When (3-aminopropyl)triethoxysilane adsorbed on bare TiN(100) (coverage 0.56 × 10¹⁴ cm⁻², molecular state) is calculated with r²SCAN+rVV10, the min. d(O–Ti), adsorbate O to surface Ti is 2.40 angstrom, the min. d(N–Ti), adsorbate N to surface Ti is 2.29 angstrom, the largest change in d(C–O) from the free to the adsorbed molecule is 0.042 angstrom, the largest change in d(Si–O) from the free to the adsorbed molecule is 0.034 angstrom and the maximum change in C–C bond length upon adsorption is 0.016 angstrom.